formula  method  remark  thermochemical threshold at 0 K [eV]
gas-phase dissociative ionization e⁻ + SeMe(NHMe) → SeMe + NHMe⁺ (rearranged) + 2 e⁻  CCSD(T)//ωB97X-D3(BJ)  not checked against measurements  8.20
the gas-phase ion-pair formation e⁻ + SiHEt → SiEt⁺ + H⁻ + e⁻  CCSD(T)//ωB97X-D3(BJ)  not checked against measurements  9.29
gas-phase dissociative ionization e⁻ + BH2(OMe) → BH(OMe)⁺ + H + 2 e⁻  r²SCAN-D4//ωB97X-D3(BJ)  not checked against measurements  10.76
TiCl⁻ + F dissociation channel of electron attachment to an isolated TiFCl molecule  B2GP-PLYP-D3(BJ)//ωB97X-D3(BJ)  not checked against measurements  5.29